SrNi2Ga2 in I4/mmm was studied in PBEsol, where its electronic density of states near the Fermi level (within about 0.2 eV) equals 0.727 states/eV per atom.

Within HSE06, Ti2BiSb3 in Fmm2 ((001) biaxial strain, ε_∥ = +1%, ε_⊥ = 0) is found to have an electronic density of states near the Fermi level (within about 0.2 eV) of 0.193 states/eV per atom.

Nb5CN4 in R-3m (10 GPa) was studied in PBEsol, where its electronic density of states near the Fermi level (within about 0.2 eV) equals 0.419 states/eV per atom.

NiAs-type CrS (fixed NbS cell) was studied in r2SCAN, where its electronic density of states near the Fermi level (within about 0.2 eV) equals 0.499 states/eV per atom, its mean Fermi velocity ⟨v_F⟩ equals 3.202 10⁵ m/s, its spin polarization near E_F equals 38.94 % and its maximum spin magnetic moment on a single atom equals 3.436 μB. In experiments on unstrained CrS (monoclinic, C2/c), the ordered moment is 3.4 μB (for Cr, neutron diffraction).

Within rev-vdW-DF2, Cu2Se3 in Cmcm is found to have an electronic density of states near the Fermi level (within about 0.2 eV) of 0.498 states/eV per atom.

Within WC, InBiSe2 in C2/c is found to have an electronic density of states near the Fermi level (within about 0.2 eV) of 0.196 states/eV per atom.

TiIr2Ga in I4/mmm (uniaxial [001] strain of -3%) was studied in vdW-DF-cx, where its electronic density of states near the Fermi level (within about 0.2 eV) equals 0.253 states/eV per atom and its mean Fermi velocity ⟨v_F⟩ equals 6.743 10⁵ m/s.

Within HSE06, Sr2In6Si in P-3m1 is found to have an electronic density of states near the Fermi level (within about 0.2 eV) of 0.396 states/eV per atom, a polycrystalline shear modulus in the Voigt-Reuss-Hill approximation of 19.57 GPa, a Young's modulus (Voigt–Reuss–Hill average) of 50.56 GPa, an elastic stiffness constant C11 of 66.20 GPa, an elastic stiffness constant C12 of 26.90 GPa and an elastic stiffness constant C13 of 27.93 GPa.

Within WC, Ce2AgAuGe2 in P3m1 is found to have an electronic density of states near the Fermi level (within about 0.2 eV) of 3.412 states/eV per atom, a spin polarization near E_F of 88.80 % and a maximum spin magnetic moment on a single atom of 0.736 μB.

Within SOGGA, PbZnSe2 in P4/mmm is found to have an electronic density of states near the Fermi level (within about 0.2 eV) of 0.220 states/eV per atom and a mean Fermi velocity ⟨v_F⟩ of 7.369 10⁵ m/s.

CsBi2 in Fd-3m (on the lattice of RbBi2) was studied in PBEsol (remark: doubtful: the k-mesh, or the interpolation on it, may be too coarse), where its electronic density of states near the Fermi level (within about 0.2 eV) equals 0.322 states/eV per atom.

Lu in P63/mmc (uniaxial [11-20] strain of -0.75%) was studied in WC, where its electronic density of states near the Fermi level (within about 0.2 eV) equals 1.728 states/eV per atom and its mean Fermi velocity ⟨v_F⟩ equals 2.901 10⁵ m/s.

Zr3Fe2Co in P4/mmm was studied in PBEsol, where its electronic density of states near the Fermi level (within about 0.2 eV) equals 0.741 states/eV per atom, its spin polarization near E_F equals 34.70 %, its maximum spin magnetic moment on a single atom equals 0.495 μB, its magnetocrystalline anisotropy energy (positive for an easy axis) equals 0.001 meV per atom, its E_MCA/V (easy axis positive) equals 0.008 MJ/m³ and its orbital magnetic moment of the most magnetic element equals 0.009 μB.

Pb6Si3C in R3m was studied in rMS-RPBEl, where its electronic density of states near the Fermi level (within about 0.2 eV) equals 0.226 states/eV per atom.

Within r2SCAN, CoPd2Ni4 in R3m is found to have an electronic density of states near the Fermi level (within about 0.2 eV) of 0.933 states/eV per atom, a spin polarization near E_F of -69.03 % and a maximum spin magnetic moment on a single atom of 2.010 μB.

Within r2SCAN, CrPt4 in I4/m (remark: not the ground state) is found to have an electronic density of states near the Fermi level (within about 0.2 eV) of 1.321 states/eV per atom, a spin polarization near E_F of 44.29 % and a maximum spin magnetic moment on a single atom of 3.264 μB.